PBEsol ΔSCF on r2SCAN+rVV10 geometries run on clean TiN(100) slab, C atom (in C3H9Si; bonded to 3 H and Si, and to Ti of the surface) of reacted SiMe3Cl (split into C3H9Si (on N and Ti) and Cl (on Ti)), surface coverage 0.86 nm⁻² (remark: not checked against measurements; other products may be lower) finished: binding-energy shift ΔEB of the C 1s level from that of C bound to 3 H and Si in gaseous (CH3)3SiCl after addition of the adsorbate-free surface's work function φ = -2.30 eV